DFT results

Task: estimate the SevenNet-0 (machine-learned potential) result for intermetallic Cu5Ni3 (Cmmm).
Answer: lowest optical phonon at the zone centre (negative if imaginary) 87.68 cm⁻¹

Task: estimate the PET-OMat-S (machine-learned potential) result for CoTiN2 (P3m1).
Answer: lowest optical phonon at the zone centre (negative if imaginary) 128.6 cm⁻¹

Q: What does PET-MAD-S 1.6 (machine-learned potential) give for In3GaAsSb3 (Pm)?
A: The lowest optical phonon at the zone centre (negative if imaginary) is 42.77 cm⁻¹.

Q: What does MACE-MPA-0 (machine-learned potential) give for Co3Ni3Ge2Si4 (Pm)?
A: The lowest optical phonon at the zone centre (negative if imaginary) is 103.2 cm⁻¹.

Q: What does r2SCAN give for Al (aluminum) (Ia-3)?
A: The lowest optical phonon at the zone centre (negative if imaginary) is -117.1 cm⁻¹.

Task: estimate the PBEsol+D3(BJ) result for HgGaSbTe (R3m).
Answer: lowest optical phonon at the zone centre (negative if imaginary) 17.50 cm⁻¹

Task: estimate the PBEsol result for intermetallic Ni7Cu2 (P-62m).
Answer: lowest optical phonon at the zone centre (negative if imaginary) 30.52 cm⁻¹

Q: What does HSE06 give for TiGe (Cmmm) (on the lattice of TiSi)?
A: The lowest optical phonon at the zone centre (negative if imaginary) is 108.7 cm⁻¹.

Q: What does PET-OMat-S (machine-learned potential) give for intermetallic Y2ScZn6Al6 (Fmmm)?
A: The lowest optical phonon at the zone centre (negative if imaginary) is 56.97 cm⁻¹.

Task: estimate the PET-MAD-S 1.6+D3(BJ) (machine-learned potential) result for C28H12F4N4O2S2 (P-1) (pressurized to 4 GPa).
Answer: lowest optical phonon at the zone centre (negative if imaginary) 63.37 cm⁻¹

Task: estimate the MACE-MPA-0 (machine-learned potential) result for Hg2Mg3Se4Te (Imm2).
Answer: lowest optical phonon at the zone centre (negative if imaginary) 15.58 cm⁻¹

Q: What does PET-OMat-S (machine-learned potential) give for lanthanum copper zirconium sulfide (La3CuZrS7) (P6_3)?
A: The lowest optical phonon at the zone centre (negative if imaginary) is 29.64 cm⁻¹.

Task: estimate the PBEsol result for cesium sodium manganese hydride (Cs2NaMnH6) (P-3m1).
Answer: lowest optical phonon at the zone centre (negative if imaginary) 47.00 cm⁻¹

Q: What does EAM (force field) give for Pt3Ti2CuAl6 (Cmmm) (remark: doubtful: it relaxed to a cell whose proportions differ from the given one's by over 8%)?
A: The lowest optical phonon at the zone centre (negative if imaginary) is 58.48 cm⁻¹.

Task: estimate the PET-OMat-S (machine-learned potential) result for yttrium manganese zinc nitride (Y3Mn3Zn2N2) (R-3m).
Answer: lowest optical phonon at the zone centre (negative if imaginary) -59.03 cm⁻¹

Task: estimate the PBEsol result for MnFeIn (Pnma).
Answer: lowest optical phonon at the zone centre (negative if imaginary) 53.76 cm⁻¹

Q: What does PBEsol give for nickel cadmium phosphide (Ni5CdP) (P4/mmm)?
A: The lowest optical phonon at the zone centre (negative if imaginary) is 118.6 cm⁻¹.

Q: What does MACE-MPA-0 (machine-learned potential) give for intermetallic MnCu5 (Cmmm)?
A: The lowest optical phonon at the zone centre (negative if imaginary) is 139.1 cm⁻¹.

Task: estimate the PET-OMat-S (machine-learned potential) result for gallium aluminum phosphide (Ga2Al5P7) (R3m).
Answer: lowest optical phonon at the zone centre (negative if imaginary) 50.92 cm⁻¹

Task: estimate the MACE-MPA-0 (machine-learned potential) result for Ni4Cu5Ru3 (P3m1).
Answer: lowest optical phonon at the zone centre (negative if imaginary) 62.32 cm⁻¹

Task: estimate the MACE-MPA-0 (machine-learned potential) result for magnesium mercury zinc telluride (Mg2HgZn2Te5) (R3m).
Answer: lowest optical phonon at the zone centre (negative if imaginary) 23.03 cm⁻¹

Q: What does PBEsol give for intermetallic LuCrRh6 (P4/mmm)?
A: The lowest optical phonon at the zone centre (negative if imaginary) is 87.41 cm⁻¹.

Q: What does EAM (force field) give for intermetallic Co4Cu3Al (Cm)?
A: The lowest optical phonon at the zone centre (negative if imaginary) is 88.11 cm⁻¹.

Q: What does PET-OMat-S (machine-learned potential) give for potassium bismuth hafnium oxide (KBiHf2O6) (Amm2)?
A: The lowest optical phonon at the zone centre (negative if imaginary) is 44.78 cm⁻¹.